crystal & case & method & remark & minimum Si–H bond length [Å] & longest Si–H bond length [Å] & smallest r(Si–Cu) to a substrate atom [Å] & longest Si–Cu bond length to the surface [Å] & height relative to the topmost heavy atom of the surface before adsorption [Å] \\
\hline
uncovered (110) face of copper & Si atom (in SiH3; bonded to 3 H, and to 5 Cu of the surface) of the adsorbed product of the step SiH4 → SiH3* + H*, coverage 0.93 per nm² & r2SCAN+rVV10 & the product may have lower forms & 1.49 & 1.63 & 2.36 & 2.67 & 1.2 \\